First-principles data

[PET-OMAD-S (machine-learned potential)] CaSn₂S₃ in No. 139: elastic constant C44 = 10.31 GPa, polycrystalline Poisson's ratio ν (Hill average) = 0.312, isotropic aggregate VP = 4.560 km/s, shear sound speed (polycrystalline) = 2.386 km/s, θD^el = 277.9 K
[PET-MAD-S 1.6 (machine-learned potential)] HfTa₄NbC₆ in No. 156: elastic constant C44 = 204.9 GPa, polycrystalline Poisson's ratio ν (Hill average) = 0.253, isotropic aggregate VP = 5.897 km/s, shear sound speed (polycrystalline) = 3.391 km/s, θD^el = 499.2 K
[PET-OMAD-S (machine-learned potential)] MgAs₂ in No. 98: elastic constant C44 = 20.87 GPa, maximum phonon frequency at Γ (simulation cell) = 296.1 cm^-1, polycrystalline Poisson's ratio ν (Hill average) = 0.328
[PET-MAD-S 1.6 (machine-learned potential)] AlGeO3 in P-31m: elastic constant C44 = 41.62 GPa, polycrystalline Poisson's ratio ν (Hill average) = 0.277, isotropic aggregate VP = 7.379 km/s, shear sound speed (polycrystalline) = 4.101 km/s, θD^el = 599.1 K
[PET-OMat-S+D3(BJ) (machine-learned potential)] Sn3PtS6Se2 in P3m1: elastic constant C44 = 11.11 GPa, polycrystalline Poisson's ratio ν (Hill average) = 0.260
[MACE-MPA-0 (machine-learned potential)] CuSc₂ZrO in No. 123: elastic constant C44 = 56.86 GPa, polycrystalline Poisson's ratio ν (Hill average) = 0.288, isotropic aggregate VP = 5.898 km/s, shear sound speed (polycrystalline) = 3.220 km/s, θD^el = 418.5 K
[PET-OMat-S (machine-learned potential)] ordered Ba₀.₅Sr₀.₅Au₂ in No. 191: elastic constant C44 = 17.27 GPa, polycrystalline Poisson's ratio ν (Hill average) = 0.362, isotropic aggregate VP = 2.521 km/s, shear sound speed (polycrystalline) = 1.174 km/s, θD^el = 129.8 K
[SevenNet-l3i5 (machine-learned potential)] Hf₂Zr₂C in No. 164: elastic constant C44 = 35.91 GPa, polycrystalline Poisson's ratio ν (Hill average) = 0.321, isotropic aggregate VP = 4.064 km/s, shear sound speed (polycrystalline) = 2.086 km/s, θD^el = 258.2 K
[DFT (PBEsol)] ordered Mg₀.₅Hg₀.₅GeAs₂ in No. 82: elastic constant C44 = 34.82 GPa, maximum phonon frequency at Γ (simulation cell) = 291.3 cm^-1, polycrystalline Poisson's ratio ν (Hill average) = 0.307, isotropic aggregate VP = 4.076 km/s, shear sound speed (polycrystalline) = 2.152 km/s, θD^el = 245.5 K
[PET-OMat-S (machine-learned potential)] AgSn₂Sb in No. 166: elastic constant C44 = 30.25 GPa, polycrystalline Poisson's ratio ν (Hill average) = 0.330, isotropic aggregate VP = 3.027 km/s, shear sound speed (polycrystalline) = 1.526 km/s, θD^el = 169.9 K
[HSE06 hybrid DFT] HfPd₂Ag in No. 123: elastic constant C44 = 66.87 GPa
[MACE-MPA-0 (machine-learned potential)] La4YLiS8 in I-4: elastic constant C44 = 22.50 GPa, maximum phonon frequency at Γ (simulation cell) = 284.5 cm^-1, polycrystalline Poisson's ratio ν (Hill average) = 0.302, isotropic aggregate VP = 4.700 km/s, shear sound speed (polycrystalline) = 2.505 km/s, θD^el = 293.4 K
[PET-OMAD-S (machine-learned potential)] VW₄ in No. 166: elastic constant C44 = 106.4 GPa, polycrystalline Poisson's ratio ν (Hill average) = 0.326, isotropic aggregate VP = 4.902 km/s, shear sound speed (polycrystalline) = 2.489 km/s, θD^el = 335.4 K
[PET-OMAD-S (machine-learned potential)] NbPd in No. 123: elastic constant C44 = 115.4 GPa, polycrystalline Poisson's ratio ν (Hill average) = 0.300, isotropic aggregate VP = 5.315 km/s, shear sound speed (polycrystalline) = 2.843 km/s, θD^el = 377.5 K
[DFT (PBEsol)] Zr3IrNi2Zn3 in P-62m: elastic constant C44 = 71.27 GPa, polycrystalline Poisson's ratio ν (Hill average) = 0.346, isotropic aggregate VP = 4.919 km/s, shear sound speed (polycrystalline) = 2.390 km/s, θD^el = 320.4 K
[DFT (PBEsol)] ScPdSn in No. 186: elastic constant C44 = 43.54 GPa, ħω_p (directional average) = 4.262 eV, free-carrier plasma energy in the ab plane = 3.366 eV, c-axis Drude plasma frequency = 5.643 eV, product of resistivity and electron mean free path, averaged over directions = 12.85 10⁻¹⁶ Ω m², (ρλ)_ab = 22.18 10⁻¹⁶ Ω m²
[AM05] LiTiIrSn in No. 216: elastic constant C44 = 102.8 GPa, polycrystalline Poisson's ratio ν (Hill average) = 0.294, isotropic aggregate VP = 5.087 km/s, shear sound speed (polycrystalline) = 2.747 km/s, θD^el = 368.7 K
[DFT (PBEsol)] Tl₂MgF₄ in No. 139: elastic constant C44 = -0.79 GPa
[MACE-MPA-0 (machine-learned potential)] TaAuCo in P63/mmc: elastic constant C44 = 59.83 GPa, polycrystalline Poisson's ratio ν (Hill average) = 0.373, isotropic aggregate VP = 4.433 km/s, shear sound speed (polycrystalline) = 1.995 km/s, θD^el = 270.7 K
[MACE-MPA-0 (machine-learned potential)] PdCuAl₂ in No. 123: elastic constant C44 = 75.81 GPa, polycrystalline Poisson's ratio ν (Hill average) = 0.384, isotropic aggregate VP = 5.269 km/s, shear sound speed (polycrystalline) = 2.290 km/s, θD^el = 321.1 K
[PET-OMAD-S (machine-learned potential)] SrZrPd₂ in No. 123: elastic constant C44 = 21.26 GPa, polycrystalline Poisson's ratio ν (Hill average) = 0.336, isotropic aggregate VP = 3.797 km/s, shear sound speed (polycrystalline) = 1.889 km/s, θD^el = 227.6 K
[SevenNet-0 (machine-learned potential)] BeCdGe2Sb4 in I-4: elastic constant C44 = 7.91 GPa, polycrystalline Poisson's ratio ν (Hill average) = 0.422, isotropic aggregate VP = 3.131 km/s, shear sound speed (polycrystalline) = 1.148 km/s, θD^el = 125.2 K
[PET-OMat-S (machine-learned potential)] W₂RuNi in No. 123: elastic constant C44 = 163.4 GPa, polycrystalline Poisson's ratio ν (Hill average) = 0.309
[DFT-LDA] alpha-calcium: elastic constant C44 = 12.41 GPa, polycrystalline Poisson's ratio ν (Hill average) = 0.327; vs experiment: C44 = 14 GPa (single crystal), Poisson's ratio = 0.305 (fcc (A1), 348 K)